Simulation summary

A 2D slab of H2CdO2 (+2% in-plane biaxial strain) was studied in HSE06@PBE, where its computed minimum direct band gap equals 3.891 eV. Within GGA-PBE, ScLuGa2O6 (space group P-3m1) is found to have a reciprocal of the direction-averaged inverse hole effective mass of 1.114 m_0. Sn3Ge2C (space group Imm2) was studied in PET-OMat-S (machine-learned potential), where its frequency of the lowest Γ-point optical mode (negative values denote imaginary frequencies) equals 55.68 cm-1. HfSF2 (space group P4/mmm) was studied in r2SCAN+SOC, where its computed minimum direct band gap equals 1.880 eV.